Computed values

Task: estimate the r²SCAN+rVV10 result for orthorhombic CsLi2Cl3 [Pbcn, No. 60].
Answer: ΔE(VB1–VB2) 0.00 eV

Task: estimate the r²SCAN+rVV10 result for TlPaSe3 [R-3].
Answer: ΔE(VB1–VB2) 0.62 eV

Q: What does r²SCAN+rVV10 give for Fr2AgCl5 [I4mm]?
A: The ΔE(VB1–VB2) is 0.22 eV.

Task: estimate the DFT-r2SCAN result for monoclinic K3Ho2ScO6 [C2/m, No. 12].
Answer: ΔE(VB1–VB2) 0.00 eV